Simulation summary

crystal	symmetry	method	excess of the minimum direct energy gap over Eg (DFT, TASK functional) [eV]
CrBe3O6	P31m, no. 157	TASK	0.08